Calculated properties

1. Ge(111), with one H on each top Ge atom, etch step (*Ge)GeF3 + HCl(g) → *GeH + GeClF3(g) (HCl breaking the last Ge-Ge back bond; once the site has reacted with 2 HF), 1.25 nm² cell: r2SCAN+rVV10 (remark: may include the relief of strain in an etched pit) bond length d_Ge–H in the product for the bond formed in the reaction 1.53 angstrom